| crystal | space group | case | theory | volume per atom [Å^3/atom] |
|---|---|---|---|---|
| Hf3Mn4Al | No. 166 | - | r2SCAN | 15.9 |
| Co5Pt6 | No. 71 | - | PET-OMat-S (machine-learned potential) | 14.2 |
| Ni2Pd4Cu3Sn3 | No. 156 | at a pressure of 4 GPa | PET-MAD-S 1.6 (machine-learned potential) | 14.3 |
| Nb2MnPd9 | No. 123 | - | PET-OMat-S (machine-learned potential) | 15.5 |